Computed values

- SrRhZn11 (C2/m): DFT (r2SCAN) reflectance at 450 nm 62 %, reflectance at 550 nm 64 %, reflectance at 633 nm 66 %, reflectance at 650 nm 68 %